Formula	Symmetry	Case	Theory	Remark	Result
the gas-phase ion-pair formation e⁻ + SiF3(OEt) → SiF3⁻ + OEt⁺ (rearranged) + e⁻	-	-	B2GP-PLYP-D3(BJ)//ωB97X-D3(BJ)	not checked against measurements	thermochemical threshold at 0 K 9.36 eV
Si(100)-(2×1), with one OH and one H on each dimer, and every OH on the same side of the row versus amorphous SiO2 with 4.1 OH per nm²	-	initial uptake of HfCl4 with no inhibitor, precursor pressure of 10 Pa	transition-state theory on ωB97M-V//r²SCAN+rVV10 (no better than guessing on published processes)	r2SCAN+rVV10 missed its lab check on sticking probabilities; first steps on ideal surfaces, not a film's selectivity; one patch of a glass that a learned potential made; the slab has a lower form; this approach missed its lab check on selectivity	log10 of the uptake rate on hydroxylated Si over that on SiO2 (150 °C) 0.0; log10 of the uptake rate on hydroxylated Si over that on SiO2 (250 °C) 0.0; log10 of the uptake rate on hydroxylated Si over that on SiO2 (350 °C) -0.2
Ni(CH2CHCH2)2 dissociation into Ni(CH2CHCH2) and CH2CHCH2 on the Ni-terminated (100) surface of δ-Ni2Si (lattice axes b < a < c)	-	-	r²SCAN+rVV10//rev-vdW-DF2	the same calculation in rev-vdW-DF2 missed its lab check	forward activation barrier from the adsorbed reactant 0.17 eV; apparent activation energy relative to the gas-phase reactant -3.03 eV
gaseous Al(MeCp)Me2	-	name: dimethyl(methylcyclopentadienyl)aluminium	binary-encounter-Bethe (BEB) theory on Hartree-Fock orbitals with an ωB97M-V threshold	not checked against measurements	peak total electron-impact ionisation cross-section 22.3 Å²; electron energy E_max at peak ionization cross section 71 eV
SiO2/strained-Si0.75Ge0.25(110) (in-plane lattice constant of Si)	-	O atom (bonded to 2 Si at 1.63 to 1.67 Å with an angle of 127°; 3.2 Å from the defect's centre; 0.9 Å into the amorphous SiO2 from the interface) at a Si dangling bond (backed by two Si and one Ge) (charge 0; spin moment 1 μB; 0.9 Å into the Si0.75Ge0.25 from the interface) in a stack	PBEsol ΔSCF on HSE06 geometries	atoms' shifts narrowly missed their lab check; one small model of the interface; the mean of any spin-split line	O 1s binding energy shift relative to the average inside the defect-free amorphous SiO2 -1.08 eV
bare WC(0001), ending in W	-	etch step SF6(g) → 3 F (each on 1 W) + SF3 (near the surface, with no covalent bond to it), where the SF3 is held as a cation (SF6 breaking its S-F bond), 0.88 nm² surface cell	transition-state theory on RPBE//r²SCAN+rVV10	not checked against measurements	base-10 logarithm of the forward rate per unoccupied site in s⁻¹, from the gas at 1 Torr, 25 °C -6.2; base-10 logarithm of the forward rate per unoccupied site in s⁻¹, from the gas at 1 Torr, 250 °C -2.2; base-10 logarithm of the forward rate per unoccupied site in s⁻¹, from the gas at 1 Torr, 600 °C 0.2
gas-phase electron-impact dissociative ionization BClI2 + e⁻ → Cl⁺ + BI2 + 2e⁻	-	-	r²SCAN-D4//ωB97X-D3(BJ)	not checked against measurements	thermochemical threshold at 0 K 17.82 eV
bare TiN(100) surface	-	reaction [C4H9S]* + Ru(dmbd)(CO)3 → [C4H9S]Ru(dmbd)(CO)2* + CO (Ru(dmbd)(CO)3 = tricarbonyl(2,3-dimethylbutadiene)ruthenium) at a full inhibitor layer of butanethiol (bound by BuSH → C4H9S* + ½ H2; 5.6 per nm²), at a gas pressure of 10 Pa, in a 1.78 nm² simulation cell	transition-state theory on optB88-vdW//r²SCAN+rVV10	not checked against measurements; from a constrained structure, not a true saddle; the reference layer relaxed to a lower form; with estimated vibrations	base-10 logarithm of the reactive sticking coefficient, 250 °C -52.4
one K adatom on free-standing monolayer 1H-MoS2 with a 21.8° pentagon-heptagon tilt boundary containing S-S bonds	-	adatom at its adsorption site, supercell with 120 sheet atoms	r²SCAN+rVV10	the cell has a second, opposite boundary; the spin state depends on the k-mesh	highest occupied eigenvalue aligned to the electrostatic vacuum potential on the atom's side -4.87 eV; lowest unoccupied molecular orbital (LUMO) energy with respect to the vacuum on the atom's side of the sheet -4.81 eV
the gas-phase reaction GaMe2(NEt2) → GaHMe2 + EtN=CHMe	-	-	transition-state theory on r²SCAN-D4//PBE0-D3(BJ)	not checked against measurements	log10 of the HPL rate constant k∞ in s⁻¹ at 200 °C -1.7; log10 of the HPL rate constant k∞ in s⁻¹ at 300 °C 0.9; log10 of the HPL rate constant k∞ in s⁻¹ at 400 °C 2.8
pristine amorphous Al2O3	-	tetrakis(dimethylamido)hafnium adsorbed on a full inhibitor layer of (dimethylamino)trimethylsilane (bound by SiMe3(NMe2) → SiC4H12N* + CH3*; 0.9 per nm²), 1.11 nm² supercell	rev-vdW-DF2//r²SCAN+rVV10	not checked against measurements; one patch of a glass that a learned potential made	non-dissociative adsorption energy (negative if bound) -0.97 eV
fcc Ir	Fm-3m	interstitial H, in the lowest form on its migration path	DFT (r2SCAN)	the same calculation in PBEsol missed its lab check	Ω_rel 2.6 Å^3
bare m-HfO2(-111) surface	-	surface Hf atom (bonded to 6 O, and to O of the adsorbate; 1.3 Å below the adsorbate-free surface's top heavy atom; one of 2 alike) beside reacted HCOOH (split into CHO2 (on Hf) and H (on O)), adsorbed at an areal density of 0.76/nm²	PBEsol ΔSCF on r²SCAN+rVV10 geometries	its lab check passed, but had no case like this; other products may be lower; less sure for a transition metal in a compound	Hf 4f7/2 binding energy shift relative to the substrate peak 0.10 eV
anatase polymorph of TiO2 doped substitutionally with 1 Ga (for Ti) and interstitially with 1 H per 16 formula units	-	most favorable arrangement found, P1 symmetry, no external stress, a ≤ b in the ideal anatase frame	DFT-PBEsol	not checked against measurements; includes local shifts around the defects	average Ti polar off-centering along a 0.010 angstrom; mean Ti polar displacement along the b axis 0.006 angstrom; c component of the average Ti polar displacement 0.015 angstrom; ionic polarization P_ion (nominal charges) 2.3 μC/cm²
Al substituting for Si at the coincidence interface of C54 TiSi2(001) with Ru(0001)	-	substituting on the most compressed Si site, one solute atom per 0.79 nm², matched at 1:3 surface cells, rotated by 29.9°, Ru strained by 2% and 1.4%, with a the shortest axis and c the longest	DFT (r2SCAN)	not checked against measurements; an idealized interface, with no sites tried inside the Ru	solute binding energy relative to a substitutional site in bulk TiSi2, negative if bound -0.27 eV
P42/nmc-phase Hf0.5Zr0.5O2 whose cation sites are 6.25% Gd and whose O sites are 1.56% vacant, the vacancies compensating the dopant	-	in-plane cell vectors of the polar phase's (111) plane scaled by +2% biaxial strain, own orientation of lowest energy, one special quasi-random Hf15Zr15Gd2O63 cell	DFT (r2SCAN)	the same calculation in r2SCAN+rVV10 missed its lab check; the tetragonal cell is distorted, and is tetragonal only on average	relative energy with respect to the ferroelectric Pca2_1 film 6.6 meV per formula unit
fluorinated β-Ga2O3(010), with 11.6 F per nm²	-	reaction Ga(Me2amd)2* + F* + H(Me2amd)(g) → Ga(Me2amd)3* + HF(g) (Me2amd = N,N'-dimethylacetamidinate) at a top Ga atom (originally bonded to 3 F and 2 O), 1.37 nm² cell	rev-vdW-DF2//r²SCAN+rVV10	not checked against measurements; a state is an ion pair, not a neutral adsorbed molecule; a state may be metastable; the surface is metastable, as it has a lower form	reaction energy of the ligand's uptake 0.19 eV
step BH3* + F* → BH2* + HF* on Mo(110) with a preadsorbed F coverage of 7.1 nm⁻²	-	surface cell area 1.12 nm²	harmonic transition-state theory on r²SCAN+rVV10//rev-vdW-DF2	the same calculation in rev-vdW-DF2 missed its lab check on clean surfaces' barriers; the layer rearranges into a higher form than its reference, and a lower one may exist	log10 k_fwd (s⁻¹ per site, unit coverages) at 200 °C -2.3; log10 k_fwd (s⁻¹ per site, unit coverages) at 300 °C 0.5; log10 k_fwd (s⁻¹ per site, unit coverages) at 400 °C 2.6
amorphous In-Zn mixed oxide with a molar In-to-Zn ratio of 1:5	-	O atom (bonded to 1 In and 2 Zn; to 1 In and 3 Zn without the defect; 2.92 Å from the defect) at an O vacancy holding two H (charge +2; as one H on metal and a hydroxyl; the missing O was bonded to 1 In and 3 Zn; nearest metals Zn at 1.9 Å, Zn at 2.2 Å, In at 2.3 Å, Zn at 2.8 Å and Zn at 3.1 Å)	DFT (r2SCAN)	not checked against measurements; a learned potential made the glass; without the cell's charged background, about 0.2 eV higher per unit of positive charge; with the core hole its sign may differ	initial-state O 1s core-level binding energy shift relative to the O average in the defect-free film 0.04 eV; O 1s binding energy shift in the initial-state approximation, relative to the same atom without the defect 0.13 eV
an extra Co atom in amorphous HfO2	-	charge +1, Fermi level at mid-gap, mean over cells' lowest sites	PBEsol on r²SCAN geometries	not checked against measurements; a learned potential made the glass	solution energy referenced to bulk Co 1.74 eV; solution energy referenced to the isolated Co atom -4.08 eV
D023-ZrGa3	I4/mmm, No. 139	relaxed using the r2SCAN functional	DFT-PBEsol	-	ballistic conductance per unit area across the (001) plane 0.301 ×10¹⁵ S/m²; ballistic conductance per unit area across the (100) plane 0.468 ×10¹⁵ S/m²; ballistic conductance per unit area across the (110) plane 0.472 ×10¹⁵ S/m²; ballistic conductance per unit area across the (101) plane 0.464 ×10¹⁵ S/m²; ballistic conductance per unit area across the (111) plane 0.469 ×10¹⁵ S/m²
dissociation of gaseous Sn(SH)3 into Sn(SH)2 and SH	-	-	r²SCAN-D4//ωB97X-D3(BJ)	not checked against measurements	BDE at 0 K 1.35 eV
4H-silicon carbide	-	V_{C} center, 4H polytype, charge +2, on the C site with 4 Si at 1.89 Å, atom: C with 4 Si at 1.85 to 1.92 Å, 3.1 Å from the defect	DFT (r2SCAN)	the vacancy's electrons may be shared out unevenly	QTAIM atomic charge of C in the ground state -2.70 e; C Bader charge variation ΔQ with respect to the perfect lattice 0.03 e
amorphous multicomponent oxide with In, Ga and Zn cations in a mole ratio of 1:2:1	-	O atom (bonded to 1 In and 2 Ga; 2.98 Å from the defect) at an O vacancy (charge +2; the missing O was bonded to 1 In and 2 Ga; nearest metals Ga at 2.1 Å, In at 2.4 Å, Ga at 2.5 Å, Ga at 3.2 Å and Ga at 3.4 Å)	HSE06 on r²SCAN geometries	such values missed their lab check; a learned potential made the glass	¹⁷O NMR quadrupolar coupling parameter C_Q 5.97 MHz